Relaxed structures from a DFT study of the gas-phase protolysis Pt(CH3)3Cp + CH3CH2OH → Pt(CH3CH2O)(CH3)2Cp + CH4

They can include metastable forms and fragments. Learned potentials proposed many of the starting structures.

A free molecule (9 C, 16 H, 1 O and 1 Pt atoms, singlet), relaxed in ωB97X-D3(BJ):
27
pbc="F F F"
Pt -0.501 0.23 -0.386
C 0.85 1.657 -0.931
H 1.701 1.161 -1.422
H 0.398 2.383 -1.623
H 1.196 2.166 -0.023
C -1.534 1.809 0.407
H -1.686 2.604 -0.336
H -2.51 1.443 0.76
H -0.955 2.183 1.261
C 2.234 -0.337 2.8
H 3.164 -0.924 2.874
H 1.543 -0.673 3.588
H 2.471 0.723 2.983
C 1.593 -0.504 1.428
H 2.31 -0.177 0.645
H 1.398 -1.583 1.241
O 0.408 0.247 1.387
C -1.845 -0.369 -2.033
H -2.442 0.354 -2.588
C -0.53 -0.825 -2.384
H 0.075 -0.436 -3.202
C -0.134 -1.817 -1.451
H 0.816 -2.348 -1.436
C -1.236 -2.019 -0.544
H -1.236 -2.698 0.309
C -2.292 -1.166 -0.914
H -3.256 -1.082 -0.413
